Calculated properties

Compound & Symmetry & System & Functional & Remark & Result \\
\hline
gaseous Sc(OH)3 & - & - & PBE0-D3(BJ) & - & Sc-O bond length (central atom to ligand) 1.874 Å; intrinsic atomic orbital (IAO) charge of the central Sc atom 1.49 e; net Bader charge on the Sc center 2.14 e \\
monoclinic HfO2 & P21/c & interstitial F next to interstitial H, charge -1, spin 1/2, about C1 symmetry, nucleus: H with 1 O at 0.97 Å and 1 Hf at 2.42 Å, part of the defect, 2.42 Å from the atom with the most spin & PBEsol on HSE06 geometries & this charge is never the stable one & isotropic ¹H HFCC a_iso 9.89 MHz; ¹H dipolar hyperfine coupling T (A∥ = a_iso + 2T) 1.54 MHz; integrated spin magnetization in the atom's Voronoi volume 0.013 electrons \\
zinc-blende GeSi & F-43m & B on Si's site, ordered model, charge -1 & HSE06 (partly with r2SCAN force constants) + T-matrix & not checked against measurements; the real, disordered material conducts heat much less well & phonon-scattering resonance frequency f_res 4.8 THz \\
NiAl & Pm-3m, #221 & step running along the [1-10] direction on the (110) facet, for the 11-coordinate Ni atom (2.98 Å bond cutoff), (2 2 -1) vicinal model, 5.7 Å terrace width, non-reconstructed one-layer step, energetically preferred edge termination in PBEsol halfway between the chemical potential limits, 7-coordinate Al as its lowest-coordinated atom, aluminum surplus of 0.5 atoms per edge repeat referenced to crystal and terraces & GGA-PBEsol & - & atomic shift from the bulk-truncated position perpendicular to the vicinal plane (positive toward the vacuum) -0.04 Å; average bond length change relative to bulk -0.9 %; occupied d-band center relative to the Fermi level -2.21 eV \\
amorphous In-Ga-Zn oxide (In:Ga:Zn = 1:4:1) & - & O atom (bonded to 2 Ga and 1 Zn; 3.28 Å from the defect) (the lower in coupling of 2 such) at interstitial H (charge -1; as a hydroxyl; nearest metals Ga at 2.4 Å, Zn at 2.5 Å, Zn at 2.5 Å, Ga at 2.8 Å and In at 3.0 Å) & r²SCAN & such values missed their lab check; a learned potential made the glass; it may ionize in a larger cell; metals trap two of the electrons, and in HSE06 such forms are almost never as stable as charge +1; the sign means little, as η is near 1 & oxygen-17 quadrupolar coupling C_Q -4.45 MHz; electric-field-gradient (EFG) asymmetry η 0.96 \\
Ge-doped polar orthorhombic (Pca2_1) Hf0.5Zr0.5O2 with Ge on 6.25% of the cation sites and uncompensated vacancies on 3.12% of the O sites & - & stress-free, single Hf15Zr15Ge2O62 special quasirandom structure, collective polarization reversal through the Pbcm intermediate with oxygen crossing the cation planes & r2SCAN+rVV10 & - & volume per cation site at the transition state 33.00 Å^3; computed VBM–CBM gap (at the transition state) 3.00 eV \\
amorphous InGaZnO4 generated with a cooling rate of 3 K/ps & - & H atom (neighbours Zn at 1.62 Å (which has 3 O), Zn at 1.69 Å (4 O); nearest O at 2.44 and 2.44 Å) at interstitial H (charge -1; as H on metal; nearest metals Zn at 1.6 Å, Zn at 1.7 Å, Ga at 2.7 Å, In at 2.9 Å and In at 3.3 Å) & LAK on r2SCAN geometries & such values missed their lab check, which had only other elements; a learned potential made the glass; usually not the lowest form at this charge & ²H C_Q 0.049 MHz; electric-field-gradient (EFG) asymmetry η 0.87 \\
gas-phase dipolar dissociation e⁻ + Mn(OH) → Mn⁺ + OH⁻ + e⁻ & - & - & B2GP-PLYP-D3(BJ)//ωB97X-D3(BJ) & not checked against measurements & 0 K thermochemical threshold energy 8.83 eV \\
amorphous phase of In-Ga-Zn-O with 4:1:1 cation stoichiometry & - & Zn atom (with a share of the trapped electrons; neighbours O at 1.94, 1.98 and 2.02 Å; nearest metal In at 2.80 Å; 2.51 Å from the defect) at interstitial H (charge -1; as a hydroxyl; nearest metals In at 2.3 Å, Zn at 2.4 Å, In at 2.5 Å, Zn at 2.5 Å and In at 2.7 Å) & LAK ΔSCF on r2SCAN geometries & not checked against measurements; a learned potential made the glass; it may ionize in a larger cell; metals trap two of the electrons, and in HSE06 such forms are almost never as stable as charge +1; without the cell's charged background, about 0.2 eV higher per unit of positive charge & Zn 2p core-level binding energy shift relative to the Zn average in the defect-free film -0.51 eV \\
AlMe3 adsorbed on hydroxylated bixbyite In2O3(111), with 3.4 bridging OH per nm² & - & undissociated, 0.56 molecules/nm² & RPBE-D3//r2SCAN+rVV10 & not checked against measurements; at best metastable, as a reacted form is lower in r2SCAN+rVV10 & adsorption energy relative to ½ Al2Me6 -1.18 eV \\
aqueous Al(OH)2(H2O)-NHAl(OH)2(H2O) & - & before any attack on the bond shown by the dash, its lowest tautomer has a proton moved & B3LYP-D4/C-PCM & - & Al(central)–N(leaving) bond length 1.929 Å \\
Co/Si-terminated CoSi(100) with adsorbed CH3C(O)CHC(CH2)O & - & - & optB88-vdW//rev-vdW-DF2 & the same calculation in rev-vdW-DF2 missed its lab check & ΔE_form with CH4, H2O and H2 gases as the energy reference 3.74 eV \\
gaseous carbon monoxide (CO) & - & O atom (bonded to C), free molecule & RPBE ΔSCF on r2SCAN+rVV10 geometries & - & O 1s photoelectron peak position on a vacuum-referenced binding-energy scale calibrated with one experimental line 542.55 eV; ΔBE(O 1s) vs. gas-phase H2O (reference O bonded to 2 H) 2.65 eV \\
O-deficient monoclinic Hf0.25Zr0.75O2 (P21/c) with 6.25% of O sites vacant and uncompensated & - & cell and ions relaxed to zero stress, single Zr24Hf8O60 SQS cell & HSE06 & not checked against measurements & computed VBM–CBM gap (counting any defect levels) 1.39 eV \\
La2InSi2 & Pbam, #55 & structure optimized with r2SCAN, axes chosen so that b > a > c & LAK + Boltzmann transport with a constant mean free path & not checked against measurements & Δρ_⊥/ρ_0 (orbital, averaged over three axes, Bλ = 100 T·nm) 2.5 %; Δρ_⊥/ρ_0 (orbital, averaged over three axes, Bλ = 1000 T·nm) 47 %; orbital contribution to the longitudinal magnetoresistance at Bλ = 100 T nm, averaged over x, y and z 1.2 %; orbital contribution to the longitudinal magnetoresistance at Bλ = 1000 T nm, averaged over x, y and z 20 % \\
polar orthorhombic ZrO2 (space group 29) with a cation-site Ce fraction of 6.25% & - & (111) layer biaxially strained by 0%, one Zr30Ce2O64 quasirandom cell, no configurational averaging & r2SCAN+rVV10 & not checked against measurements & computed VBM–CBM gap (counting any defect levels) 2.36 eV \\